Task: estimate the harmonic transition-state theory on rev-vdW-DF2 result for the bond-breaking step CH3CH(CH3)OH* → CH3CH(CH3)O* + hydrogen adatom on molybdenum (110) with a preadsorbed N(CH3)2 density of 4.5 nm⁻² (1.12 nm² cell) (remark: this method missed its lab check on clean surfaces' barriers; the layer rearranges into a higher form than its reference, and a lower one may exist; may be too fast, as any rise to the separated fragments isn't counted).
Answer: log10 of the forward rate constant in s⁻¹ (200 °C) 7.9, log10 of the forward rate constant in s⁻¹ (300 °C) 8.4 and log10 of the forward rate constant in s⁻¹ (400 °C) 8.7

Task: estimate the HSE06 on r2SCAN geometries result for an O atom (bonded to 2 In and 1 Ga; 3.89 Å from the defect) at an O vacancy with one H 2.6 Å away (charge -1; as H on metal; the missing O was bonded to 3 In; the metals nearest to the vacant site are In at 1.7 Å, In at 1.8 Å, In at 2.3 Å, In at 3.1 Å and Ga at 3.4 Å) in amorphous In-Ga-Zn oxide (In:Ga:Zn = 2:1:1) (remark: such values missed their lab check; a learned potential made the glass; it may ionize in a larger cell; metals trap two of the electrons, and in HSE06 such forms are almost never as stable as charge +1).
Answer: quadrupole coupling C_Q of ¹⁷O 3.97 MHz

Task: estimate the RPBE on r2SCAN geometries result for a Li-on-Ti substitution in TiSi2 (Cmcm) (rich limits set by the pure elements or spontaneous vacancies, ignoring other compounds) (remark: not checked against measurements).
Answer: solution energy (Ti-rich, Li from bulk Li) 1.83 eV and solution energy (Si-rich, Li from bulk Li) 0.45 eV

Q: What does r2SCAN+rVV10 give for a Ti atom (bonded to 4 F, and to Ru of the surface) of intact adsorbed TiF4 on pristine Ru(0001) (coverage 0.99 per nm²)?
A: The shortest bond length Ti-F is 1.76 Å, the longest bond length Ti-F is 1.93 Å, the bond length Ti-Ru (to the surface) is 2.47 Å and the height above the adsorbate-free surface's top heavy atom is 2.2 Å.

Q: What does optB88-vdW//rev-vdW-DF2 give for the reaction AlH(CH3)* → AlH* + CH3* on Al-terminated D023-ZrAl3(110) (remark: the same calculation in rev-vdW-DF2 missed its lab check)?
A: The activation barrier from the adsorbed reactant is 0.54 eV.

Task: estimate the r2SCAN result for an In atom (bonded to 5 O; 3.73 Å from the defect) at two interstitial H from a split H2 (charge 0; as one H on metal and a hydroxyl; the metals nearest to either H are In at 1.8 Å, Zn at 2.3 Å, In at 2.6 Å, In at 2.8 Å and In at 3.2 Å) in amorphous In-Zn oxide (In:Zn = 5:1) (remark: not checked against measurements; a learned potential made the glass; with the core hole its sign may differ).
Answer: initial-state In 1s binding-energy shift (relative to its element's mean in the defect-free film) -0.09 eV and initial-state In 1s binding-energy shift (relative to the same atom without the defect) 0.02 eV

Q: What does r2SCAN give for interstitial H in amorphous In-Ga-Sn-Zn oxide (In:Ga:Sn:Zn = 2:1:1:2) (mean over O sites bonded to 1 In + 1 Sn + 2 Zn) (remark: a learned potential made the glass; not checked against measurements)?
A: The energy relative to the average O site (charge +1) is 0.04 eV.

Task: estimate the r2SCAN+rVV10 result for F-covered GaAs(110) at a coverage of 4.4 F atoms/nm², starting from the clean surface (1.35 nm² cell) (remark: a rebuilt layer, which a real surface needn't reach; from a provisional projection).
Answer: mean ICOHP of the intact back bonds to As before the modification (lifted surface Ga bonded to 3 F of the added atoms) -5.55 eV and mean ICOHP of the intact back bonds to As after the modification (lifted surface Ga bonded to 3 F of the added atoms) -5.72 eV

Task: estimate the rev-vdW-DF2 result for the band of the bend of OH bonded to two Hf (the highest in wavenumber of 5 such; one mode per cell) at the reacting site after the step O-H* + TiCl4 → O-TiCl3* + HCl on hydroxylated (-111) surface of monoclinic HfO2 with 2.3 terminal OH/nm² and 2.3 bridging OH/nm² (1.3 nm² cell) (remark: such values missed their lab check in r2SCAN+rVV10; the product may have lower forms).
Answer: harmonic wavenumber 1078 cm-1

Task: estimate the r2SCAN result for a Ga atom (bonded to 5 O; to 4 O without the defect; 3.92 Å from the defect) at an O vacancy (charge +2; the missing O was bonded to 2 Ga and 2 Zn; nearest metals Ga at 1.9 Å, Zn at 2.2 Å, Zn at 2.3 Å, Ga at 3.3 Å and Zn at 3.6 Å) in amorphous Ga-Zn mixed oxide with a molar Ga-to-Zn ratio of 1:1 (remark: such values missed their lab check; a learned potential made the glass; includes a lasting rearrangement of the glass).
Answer: quadrupole coupling C_Q of ⁷¹Ga 18.4 MHz and field-gradient asymmetry η 0.63

Task: estimate the r2SCAN+rVV10 result for the reaction Ga-O + H2 → Ga-H + H-O of one molecule with one Ga-O bond in Ga2O3 glass (at one 1.78 Å bond picked for a low transition state and for a low product, with the attacked Ga bonded to 4 O, and the leaving O to 2 Ga at an angle of 140° to the bond, at the transition state) (remark: a learned potential made the glass; reducing the cations instead may be far more favourable; the attacked bond doesn't fully break).
Answer: imaginary wavenumber with the rest of the glass held still 598 cm-1, distance from the attacked Ga to the leaving O 1.84 Å, distance from the attacked Ga to the molecule's attacking H 2.47 Å, distance from the molecule's attacking H to the transferred H 0.96 Å and distance from the leaving O to the transferred H 1.27 Å

Q: What does r2SCAN+rVV10 give for the band of the Si-Cl stretch of Cl bonded to Si (one mode per cell) at the reacting site before the step Cl* + H* → HCl(g) (at neighbouring atoms of two dimers in one row (Si-Cl and Sn-H)) on otherwise unpassivated Si(001)-2×1 surface (2.4 nm² cell)?
A: The harmonic wavenumber is 533 cm-1 and the harmonic wavenumber with D in place of H is 533 cm-1.

Task: estimate the LAK on r2SCAN geometries result for a Zn atom (neighbours O at 2.00, 2.00, 2.02, 2.13 and 2.23 Å; nearest metal Ga at 2.99 Å; 4.88 Å from the defect) at an O vacancy holding one H (charge 0; as H on metal; the missing O was bonded to 1 Ga and 2 Zn; nearest metals Zn at 1.7 Å, Ga at 1.9 Å, Zn at 2.3 Å, Zn at 3.2 Å and Zn at 3.4 Å) in amorphous Ga-Zn mixed oxide with a molar Ga-to-Zn ratio of 1:2 (remark: not checked against measurements; a learned potential made the glass; it may ionize in a larger cell; the isotropic part lacks core polarization; this form is never the stable one in HSE06).
Answer: isotropic ⁶⁷Zn hyperfine coupling 16.1 MHz, principal ⁶⁷Zn hyperfine value (smallest in size) 15.2 MHz, principal ⁶⁷Zn hyperfine value (middle in size) 15.5 MHz and principal ⁶⁷Zn hyperfine value (largest in size) 17.7 MHz

Task: estimate the RPBE result for Zn diffusion along the Cu(111)/O-terminated α-quartz SiO2(0001) coincidence interface (matched at 4:1 surface cells, rotated by 0°, SiO2 strained by 2.8% and 2.8%) (remark: the same calculation in r2SCAN missed its lab check; an idealized interface; may depend on the cell's width).
Answer: activation energy including any defect formation (along [-101]) 0.89 eV, activation energy including any defect formation (along [1-21]) 0.89 eV, activation energy in the easiest direction minus the bulk's -0.75 eV and activation energy in the easiest direction minus the bulk's, plus the segregation energy -0.89 eV

Task: estimate the r2SCAN result for the complex formed by a Be-on-Si substitution and a Cl-on-C substitution in 4H-SiC (4H polytype, charge -1, on the Si site with 4 C at 1.88 to 1.89 Å and the C site with 4 Si at 1.88 to 1.90 Å) (remark: such values missed their lab check).
Answer: initial-state C 1s binding-energy shift from the perfect crystal (mean over 3 atoms 2.3 Å from the defect's centre) -1.08 eV

Q: What does optB86b-vdW on r2SCAN geometries give for dissolved Ir in Pd2Si (P-62m) (rich limits set by the pure elements or spontaneous vacancies, ignoring other compounds) (remark: not checked against measurements; this route is in doubt)?
A: The equilibrium activation energy of diffusion as an interstitial, from its most stable site (Pd-rich) is 2.63 eV and the equilibrium activation energy of diffusion as an interstitial, from its most stable site (Si-rich) is 3.64 eV.